Computed values

1. HZO [Pc], Mg_{Hf}, polar orthorhombic phase, Hf and Zr in alternate (001) planes, charge -1, spin 1/2, about C1 symmetry, nucleus: Hf with 7 O at 2.03 to 2.26 Å, 2.26 Å from the atom with the most spin: HSE06 (remark: the isotropic part lacks core polarization) smallest-magnitude principal value of the ¹⁷⁷Hf hyperfine tensor -14.2 MHz, ¹⁷⁷Hf A-tensor eigenvalue of intermediate magnitude -15.2 MHz, principal component of A(¹⁷⁷Hf) with the largest absolute value -16.8 MHz
2. monoclinic hafnium oxide, Fe_{i}, charge +1, spin 3/2, about Ci symmetry, nucleus: Hf with 7 O at 2.08 to 2.26 Å and 1 Fe at 2.48 Å, 2.48 Å from the atom with the most spin, mean of 2 alike: HSE06 (remark: hardly checked against measurements for such a metal; the isotropic part lacks core polarization) smallest-magnitude principal value of the ¹⁷⁷Hf hyperfine tensor -5.40 MHz, ¹⁷⁷Hf A-tensor eigenvalue of intermediate magnitude -5.79 MHz, principal component of A(¹⁷⁷Hf) with the largest absolute value -7.18 MHz